Calculated properties

delafossite CuAlO$_{2}$ in R$\bar{3}$m by DFT (r2SCAN) → calculated E$_{g}$ (direct) 2.880 eV